1. mercury indium sulfide (space group I4̄), at 2 GPa: DFT (PBEsol) lattice parameter along the a axis 5.528 Å, lattice constant c 10.90 Å, crystallographic density Dx 5.566 g cm⁻³, mean nearest-neighbour (NN) spacing 2.468 Å, average nearest-neighbor distance at the 4-coordinate In site 2.461 Å [lab value: HgIn2S4 (spinel, Fd-3m) at ambient pressure: density = 5.815 g/cm³ (calculated from lattice parameter, X-ray density)]
2. ZrTi2SnS8 (space group C2/m), +3% uniaxial strain along [100]: PBE+D3(BJ) lattice parameter along the a axis 24.01 Å, unit-cell parameter b 3.513 Å, lattice constant c 6.095 Å, crystallographic density Dx 3.760 g cm⁻³, mean nearest-neighbour (NN) spacing 2.490 Å, min. Zr–1NN distance 2.533 Å
3. Nb4MnC2S4 (space group P2/m): DFT (PBEsol) lattice parameter along the a axis 5.647 Å, unit-cell parameter b 3.259 Å, lattice constant c 8.495 Å, crystallographic density Dx 6.302 g cm⁻³, mean nearest-neighbour (NN) spacing 2.239 Å, conventional-cell β 102.7 degrees
4. TiNb₄C₂N₃ (space group R3̄m), at 7.5 GPa: DFT (PBE) lattice parameter along the a axis 3.093 Å, lattice constant c 38.08 Å, crystallographic density Dx 7.665 g cm⁻³, mean nearest-neighbour (NN) spacing 2.182 Å, min. N–1NN distance 2.188 Å, longest N–X distance (X = first-shell neighbor) 2.225 Å
5. Mn6AgCu2O12 (space group P-3): PBE+U lattice parameter along the a axis 9.327 Å, lattice constant c 2.925 Å
6. La₂NiTiO₆ (space group P4/mmm): DFT (PBEsol) lattice parameter along the a axis 3.873 Å, lattice constant c 7.670 Å, crystallographic density Dx 6.933 g cm⁻³, mean nearest-neighbour (NN) spacing 2.062 Å
7. CdHgAsCl (space group P3m1): PBE+D3(BJ) lattice parameter along the a axis 4.471 Å, lattice constant c 6.941 Å, crystallographic density Dx 5.852 g cm⁻³, mean nearest-neighbour (NN) spacing 2.635 Å
8. Cs₂Ge₂Cl₃Br₃ (space group Cm): DFT (LDA) lattice parameter along the a axis 7.472 Å, unit-cell parameter b 7.462 Å, lattice constant c 10.52 Å, crystallographic density Dx 4.286 g cm⁻³, mean nearest-neighbour (NN) spacing 2.762 Å, conventional-cell β 90.32 degrees
9. InAlN2 (space group R3m), -1.6% uniaxial strain along [0001]: DFT (PBE) lattice parameter along the a axis 3.345 Å, lattice constant c 32.60 Å, crystallographic density Dx 5.356 g cm⁻³, mean nearest-neighbour (NN) spacing 1.978 Å, min. Al–1NN distance 1.857 Å, longest Al–X distance (X = first-shell neighbor) 2.011 Å
10. SnPb₅C₄Ge₂ (space group P3m1), at 0.5 GPa: DFT (PBEsol) lattice parameter along the a axis 3.642 Å, lattice constant c 22.16 Å, crystallographic density Dx 8.797 g cm⁻³, mean nearest-neighbour (NN) spacing 2.397 Å, min. Ge–1NN distance 2.790 Å, longest Ge–X distance (X = first-shell neighbor) 3.107 Å
11. TaVO₅ (space group Cmmm), at 4.5 GPa: DFT (r2SCAN) lattice parameter along the a axis 7.249 Å, unit-cell parameter b 8.960 Å, lattice constant c 7.145 Å, crystallographic density Dx 4.464 g cm⁻³, mean nearest-neighbour (NN) spacing 1.809 Å, min. O–1NN distance 1.754 Å
12. ZrCl3 (space group P63/mcm): PBE+D3(BJ) lattice parameter along the a axis 6.332 Å, lattice constant c 6.007 Å, crystallographic density Dx 3.146 g cm⁻³, mean nearest-neighbour (NN) spacing 2.544 Å, min. Zr–1NN distance 2.544 Å, longest Zr–X distance (X = first-shell neighbor) 2.544 Å [lab value: a = 6.36 Å (β-TiCl3 type, X-ray diffraction); ZrCl3 (phase not stated): density = 3 g/cm³ (291 K)]